Simulation summary

Within r²SCAN+rVV10, a shorted capacitor of tetragonal (P42/nmc) Hf0.5Zr0.5O2 (100) between RuAl(110) electrodes (8 cation planes thick, ordered alloy, clamped to the polar phase's lattice, pseudocubic indices, fourfold axis in the plane along the polar phase's long axis, CsCl-type RuAl strained to fit the film, abrupt single-domain model, at the wider of its two interfaces) (remark: not checked against measurements) is found to have a density of atomic contacts across the interface between film-side O and electrode-side Al of 7.6 per nm², a minimum d(O–Al) across the interface (film O, electrode Al) of 1.80 Å, a mean separation of film O and electrode Al atoms in contact across the interface of 1.84 Å, a density of atomic contacts across the interface between film-side O and electrode-side Ru of 8.8 per nm², a minimum d(O–Ru) across the interface (film O, electrode Ru) of 2.11 Å and a mean separation of film O and electrode Ru atoms in contact across the interface of 2.25 Å.

Within r²SCAN+rVV10, initially clean anatase TiO2(001) after adsorption of 1.6 HBr/nm² (A = 1.28 nm² per surface cell) (remark: a rebuilt layer, which a real surface needn't reach; the starting surface has a lower form) is found to have a back bonds broken per computational cell of 5.

Within LAK on r²SCAN geometries, a Ga atom (bonded to 4 O; 3.82 Å from the defect) at an O vacancy (charge 0; the missing O was bonded to 1 Ga and 3 Zn; nearest metals Zn at 1.6 Å, Zn at 1.6 Å, Zn at 1.9 Å, Ga at 2.2 Å and Ga at 3.2 Å) in amorphous gallium-zinc oxide (1:1 Ga:Zn) (remark: such values missed their lab check; a learned potential made the glass) is found to have a gallium-71 quadrupolar coupling C_Q of 14.7 MHz.

The etch step (*Ge)(*GeF)GeF2 + HCl(g) → (*Ge)GeClF2 + *GeHF (HCl breaking the Ge-Ge chain bond; once the site has reacted with 1 F2) on F-covered Ge(110) with one adatom bound to each topmost Ge (1.36 nm² slab model) was studied in r²SCAN+rVV10 (remark: this method missed its lab check on barriers), where its activation energy from the adsorbed state equals 1.37 eV, its barrier height relative to the separated reactants equals 0.96 eV and its backward barrier equals 1.35 eV.

the gas-phase dissociative electron attachment e⁻ + GaF3(SMe2) → GaF3⁻ + Me2S was studied in CCSD(T)//ωB97X-D3(BJ) (remark: not checked against measurements), where its 0 K thermochemical limit for the reaction equals -0.45 eV.

MoF6* dissociation to MoF5* + F* over F-precovered (7.3 nm⁻²), Si-terminated tetragonal MoSi2(112) (lateral cell area: 1.24 nm²) was studied in optB88-vdW//rev-vdW-DF2 (remark: the same calculation in rev-vdW-DF2 missed its lab check on clean surfaces' barriers; the surface itself rearranges; the layer rearranges into a higher form than its reference, and a lower one may exist; may include a further rebuilding of the surface; the saddle is mainly another motion than the bond's breaking; the clean surface's value is doubtful), where its ΔΔE_TS (covered − clean, each vs. gas phase) equals 1.49 eV.

A hafnium substitutional on zinc in cubic MgZn3Se4 (P-43m, cubic) (alloy with ordered site occupancies) was studied in DD-RSH-CAM, where its E_ZPL (hole capture, initial charge +1) equals 2.18 eV, its relaxation energy for hole capture in charge state +1 equals 0.38 eV, its average phonon energy for hole capture in charge state +1 equals 27 meV, its S (Huang–Rhys, lower bound) for h⁺ capture at q = +1 equals 14.1, its classical activation barrier to radiationless hole capture at a centre of charge +1 equals 2.09 eV and its luminescence band maximum for radiative capture of a hole by the defect with charge +1 equals 1.79 eV.

an MFM capacitor at V = 0 (film: Pca21 Hf0.5Zr0.5O2 (001), both electrodes: TiN (111) with Ti termination) (8 cation planes thick, ordered alloy, rock-salt TiN strained to fit the film, abrupt single-domain model, polarization counted from cubic fluorite, with Y in place of all the outermost cations and 1/2 O removed for each outermost cation at its top interface, at the top electrode) was studied in PBEsol with a finer k-mesh on r²SCAN+rVV10 geometries (remark: the same calculation in r2SCAN+rVV10 missed its lab check; includes any change in the interface's bonding), where its switching-induced shift of the electron injection barrier (P away from minus toward the electrode) equals 1.21 eV.

Within DLPNO-CCSD(T)/CBS//B3LYP-D4 plus ωB97M-V/SMD solvation, SiF3–OSiH3 + H3O⁺(aq) (Si–O acid hydrolysis, SiO2 cluster model) (extra explicit waters: 4, etchant: 1 M, mechanism: associative) (remark: this method missed its lab check; the change with temperature is unreliable; probably too high, as the hydronium must stay beside the bond) is found to have a log10 k (Eyring, per bond, k in s⁻¹, 80 °C, 1 M etchant) of 1.4 and a log10 k (Eyring, per bond, k in s⁻¹, 160 °C, 1 M etchant) of 1.8.

Within r²SCAN+rVV10, monoclinic HfO2:(N,H) (P21/c, N on 3.12% and H on 3.12% of anion sites) (variable-cell relaxation to zero stress, Hf32O60N2H2 supercell) is found to have a mean Bader net atomic charge on hafnium of 2.70 e, a mean Bader net atomic charge on oxygen of -1.36 e, a mean Bader net atomic charge on nitrogen of -1.77 e and a mean Bader net atomic charge on hydrogen of -0.63 e.

Substitutional beryllium in cubic diamond (carbon) (charge +1, spin 3/2, about Td symmetry, nucleus: C with 4 C at 1.54 Å, 4.36 Å from the atom with the most spin, mean of 12 alike) was studied in hybrid DFT (HSE06), where its A_iso(¹³C) equals -1.22 MHz, its ¹³C anisotropic hyperfine parameter b (A∥ = a + 2b) equals 0.23 MHz, its N↑ − N↓ in the atom's Voronoi cell equals 0.001 electrons and its N_p↑ − N_p↓ in the atom's PAW sphere equals 0.001 electrons.

the reaction MoO2I2* + H* → MoO2I* + HI* on Mo(111) was studied in rev-vdW-DF2 (remark: this method missed its lab check; a bond is so stretched that an adsorbate may be little more than its pieces; no saddle, and the path may rise further; the top lies below the separated reactants or products), where its proposed-path barrier height with the reactants adsorbed far apart as the zero of energy equals 2.14 eV.

a bilayer of boron phosphide on MoSSe (Se-Mo-S from the bottom) in AbA Ab stacking (sites labeled bottom to top, uppercase for anions and lowercase for cations, strained to the same lattice parameter) was studied in optB86b-vdW (remark: not checked against measurements), where its electrostatic potential step Δφ across the slab (vacuum above minus below) equals -607.3 mV.

An O atom (neighbours Ga at 1.82 Å (which has 4 O), Ga at 1.84 Å (4 O), Zn at 2.00 Å (3 O)) in amorphous gallium-zinc oxide (5:1 Ga:Zn) (defect-free, melt-quenched sample 6, broadened by 1 eV, energy scale aligned to the experimental peak of ZnO) was studied in r²SCAN with a full core hole (remark: not checked against measurements; a learned potential made the glass), where its σ_peak (O K-edge absorption, 1st of 4 peaks) equals 1.33 Mb, its peak absorption cross section at the oxygen K edge (2nd peak out of 4) equals 1.04 Mb, its σ_peak (O K-edge XAS, peak 3 of 4) equals 0.50 Mb and its σ_peak (O K-edge, peak 4 of 4) equals 0.31 Mb.

An aluminum-on-arsenic antisite defect in B3 aluminum arsenide (charge +4, atom: Al with 3 As at 2.63 Å and 6 Al at 2.85 to 3.24 Å, part of the defect) was studied in HSE06 ΔSCF on r²SCAN geometries (remark: such values missed their lab check, which had only other elements; one k-point can split like atoms by about 0.3 eV), where its Al 2p core-level shift relative to the perfect crystal equals 2.05 eV.

A C atom (bonded to H and 2 C; one of 4 alike) of intact adsorbed HfCp(NMe2)3 on bare β-Ga2O3(010) (coverage 0.73 per nm²) was studied in r²SCAN+rVV10 (remark: the surface is metastable, as it has a lower form; partly dissociated, with a bond stretched by over 18%; a bond of the surface opens), where its interatomic distance between bonded C and H atoms equals 1.08 Å, its min. C-C bond distance equals 1.37 Å, its maximum C–C bond length equals 1.43 Å and its vertical distance above the highest heavy atom of the adsorbate-free surface equals 5.4 Å.

Within HISS, the hydrogen interstitial complexed with a sulfur substitutional on oxygen in monoclinic hafnium dioxide (O site surrounded by 3 Hf atoms averaging 2.08 Å away, m_tot(q = +2) = 1 μB, m_tot(q = +1) = 0 μB) (remark: it has rearranged away from the named sites; one charge is never the lowest (negative U); the host also self-traps holes; such barriers missed their lab check, and real ones can be far lower) is found to have a hole capture barrier E_b (classical, CCD, initial charge state q = +1) of 0.13 eV and a hole capture barrier from Marcus theory (initial charge state +1) of 0.03 eV.

Mo on the Co site at the CSL interface between Si-terminated CoSi2(111) and β-Si3N4(0001) (1 solute per 0.49 nm², 4:1 surface unit cell match, twist angle 0°, Si3N4 strain -1.2% and -1.2%) was studied in DFT (PBEsol) (remark: the same calculation in r2SCAN missed its lab check; an idealized interface, with no sites tried inside the Si3N4; depends on the coverage, as the cell is narrow; the fracture surfaces are metastable), where its effect of solute on work of separation, per solute atom, Rice-Wang (positive = cohesion-enhancing, negative = embrittling), CoSi2-side fracture surface carrying the solute equals 0.42 eV.

The band of the Ge-H stretch of GeH2 bonded to two Si (the lower in wavenumber of 2 such; one mode per cell) at the reacting site before the step Cl* + H* → HCl(g) (with one atom from each of two neighbouring top atoms that aren't dimerised (SiH-Cl and GeH-H); each site atom also has an outer H) on otherwise H-covered Si(001)-2×1 (2.4 nm² cell) was studied in DFT (PBEsol) (remark: not checked against measurements), where its IR band intensity per simulation cell (electric field along the surface normal) equals 4.5 km/mol.

Mg-Hf co-doped wurtzite GaN with 16.7% Mg and 16.7% Hf on the cation sites ((0001) thin film under 0% biaxial strain, one quasirandom Ga32Mg8Hf8N48 supercell, monodomain state) was studied in r²SCAN+rVV10, where its e33 (clamped-ion) equals -0.77 C m⁻², its internal-strain contribution to the piezoelectric constant e33 equals 2.43 C m⁻² and its clamped-ion C33 equals 390 GPa.

P trapped at a vacancy of W in WC (P-6m2) (P next to 3 C and 1 W) was studied in DFT (r2SCAN), where its QTAIM atomic charge q(P) equals 0.90 e and its P Bader volume equals 10.7 Å³.

Within r²SCAN+rVV10, one CH4 molecule in As2Se3 (amorphous) (at the bottleneck of one simulation cell, centered 2.14 Å from the nearest atom of the unperturbed glass, shortest guest–host contact H···As 2.55 Å) (remark: a learned potential made the glass; one of the path's saddles is unconfirmed, so the barrier may be too low; a lower path may be missing) is found to have a hop distance over the barrier of 1.7 Å, a largest net host-atom displacement for the hop across the barrier of 0.6 Å, an E_TS − E(shallower site) for that single hop at coarser settings of 0.05 eV and an activation energy for that single hop out of the deeper well (coarser computational settings) of 0.22 eV.

the exchange reaction SiH2Br2(g) + AlH3(g) → SiH3Br(g) + AlH2Br(g) was studied in transition-state theory with Eckart tunneling on r²SCAN-D4//ωB97X-D3(BJ) (remark: not checked against measurements; overstated, as the saddle lies below the reactants), where its log₁₀ of the rate coefficient in cm³ molecule⁻¹ s⁻¹ at 100 °C in the high-pressure limit equals -12.0, its log₁₀ of the rate coefficient in cm³ molecule⁻¹ s⁻¹ at 200 °C in the high-pressure limit equals -12.2, its log₁₀ of the rate coefficient in cm³ molecule⁻¹ s⁻¹ at 300 °C in the high-pressure limit equals -12.4 and its log₁₀ of the rate coefficient in cm³ molecule⁻¹ s⁻¹ at 400 °C in the high-pressure limit equals -12.5.

The reaction Si-C + CH3OH → Si-OCH3 + H-C of one molecule with one Si-C bond in amorphous Si28B24N54C8H10 cell representing SiBCN with 8 at.% H (one bond picked for low TS energy, r = 1.82 Å, attacked Si coordination: 3 N + 1 C, leaving C coordination: 1 B + 2 Si (106°, 133° to the bond)) was studied in r²SCAN+rVV10 (remark: barely checked against measurements; the glass is a bond-switching model; other bonds change too; this glass's gap and easiest reactions may be those of defects; probably about 0.2 eV too low, to judge by coupled cluster on molecules; the attacked bond doesn't fully break; counted from a lower form of the glass), where its reaction barrier measured from the free molecule and the empty glass equals -0.08 eV.